Calculated properties

## carbon (space group Fd-3m), Be–vacancy pair (Be_C–V_C), charge -2, spin 1, about C3v symmetry, nucleus: C with 4 C at 1.54 to 1.56 Å, 2.47 Å from the atom with the most spin, mean of 3 alike
PBEsol on HSE06 geometries results
carbon-13 contact hyperfine coupling: 11.1 MHz
anisotropic ¹³C HFC A_aniso (A∥ = A_iso + 2A_aniso): 1.59 MHz
spin density integrated over the atom's Voronoi cell: 0.024 electrons

## 4H-carborundum (space group P6₃mc), B–Ga defect pair (B_Si–Ga_Si), 4H polytype, charge -1, spin 1/2, on the hexagonal site of Si and the hexagonal site of Si, about C1 symmetry, nucleus: C with 3 Si at 1.85 to 1.87 Å and 1 Ga at 1.98 Å, 3.29 Å from the atom with the most spin
r²SCAN on HSE06 geometries results
remark: in a test radical the isotropic part was over 25% off the all-electron value
carbon-13 contact hyperfine coupling: 10.1 MHz
anisotropic ¹³C HFC A_aniso (A∥ = A_iso + 2A_aniso): 7.02 MHz